DFT results

Calculations on interstitial sodium (Naᵢ) in GaAl₃P₄ [P4̄3m] (ordered alloy) with r2SCAN meta-GGA yield a Q_Bader(Na), q = +1 of 0.78 e.